Task: estimate the hybrid DFT (HSE06) result for Cu on the C site in silicon carbodiimide nitride in Aea2, no. 41 (remark: less sure for a partly filled d or f shell; the host's gap may be too narrow; this method missed its lab check).
Answer: charge-state transition level (-/2-) referenced to the VBM 3.30 eV and charge-state transition level (-/2-) under the CBM 2.48 eV

Q: What does DD-r2SCAN give for an Y vacancy in cubic yttria (Y site in a shell of 6 O, mean radius 2.28 Å, charge states +1 and 0 with net moments of 2 μB and 1 μB respectively)?
A: The charge-state transition level (+/0) referenced to the VBM is 1.71 eV and the charge-state transition level (+/0) under the CBM is 5.11 eV.

Q: What does hybrid DFT (HSE06) give for N on the O site next to N on the O site in cuprite (copper(I) oxide) (ground-state configuration in each charge state) (remark: the spin is unsure; not checked against measurements)?
A: The charge-state transition level (0/-) referenced to the VBM is 0.54 eV, the shift per unit pressure of the (0/-1) defect level measured from the valence band edge, E_T − E_V is -5 meV/GPa and the pressure dependence of the (0/-1) level depth below E_C, d(E_C − E_T)/dP is 28 meV/GPa.

Q: What does DD-RSH-CAM give for Cd on the As site in monoclinic arsenic selenide (4e site, 3-fold Se coordination, ⟨d⟩ = 2.42 Å) (remark: this method missed its lab check)?
A: The charge-state transition level (+/-) referenced to the VBM is 0.76 eV and the charge-state transition level (+/-) under the CBM is 1.39 eV.